Computed values

At the rev-vdW-DF2 level, GeBiSb3Te7 (space group P3m1) shows a heat of formation of -0.14 eV atom⁻¹.